DFT results

According to r²SCAN+rVV10, a neutral nickel antisite on the hafnium site in Al3Ni4Hf (R-3m) (32-atom cell, from the pure elements) (remark: doubtful: it includes the strain energy of another functional's geometry) has a defect formation energy of 1.30 eV.

At the r²SCAN+D3(BJ) level, a neutral indium antisite on the gallium site (next to 1 In and 3 Se) in Ga2In2SeTe3 (P3m1) (32-atom cell, from the pure elements) shows a defect formation energy of -0.32 eV.